Computed values

When half-Heusler NiVSb is calculated with r2SCAN+rVV10, the D_calc is 7.70 g/cm3, the energy above the lowest-energy combination of other phases is 55 meV/atom, the crystal binding energy relative to isolated atoms is 4.44 eV atom⁻¹ and the Fermi-level density of states is 0.57 per eV per atom.

We ran r2SCAN+rVV10 on monoclinic Au6Cu3Ge3SiP5 in Pc (no spin) and found that its formation enthalpy is 0.0 eV atom⁻¹.

When orthorhombic MgSe in Fddd (no spin) is calculated with r²SCAN, the formation enthalpy is -1.3 eV atom⁻¹. Measurements on MgSe (NaCl type (B1), Fm-3m) find a formation enthalpy of -272 kJ/mol, or -1.41 eV/atom (298 K).

We ran r²SCAN on Zn2N in R-3m and found that its formation enthalpy is 0.0 eV atom⁻¹.

When the monoclinic In4Zn3Te9 (20-1) surface in C2 is calculated with r2SCAN+rVV10 (remark: may be polar), the γ_surf is 0.5 J m⁻².

When trigonal W3Nb3Ca2O18 in P-3m1 is calculated with r²SCAN, the elastic shear modulus is 79.8 GPa and the Young's modulus of elasticity is 182 GPa.

We ran r²SCAN on tetragonal CaCl2F8 in P4/mcc and found that its net spin moment is 0.0 μB/atom.

We ran r2SCAN+DMFT at 600 K with a fixed double counting, paramagnetic on Heusler Co2MnSi in Fm-3m (double counting: fixed, kelvin: 600) and found that its gap in the paramagnetic DMFT spectral function is 0.0 eV, its largest dynamically screened local magnetic moment along a single axis in the paramagnetic phase (DMFT) is 3.20 μB and its maximum DMFT instantaneous local moment √⟨m_z²⟩ is 3.45 μB. Measurements on Co2MnSi (full-Heusler, Fm-3m) find a band gap of 0 eV (metallic, no gap).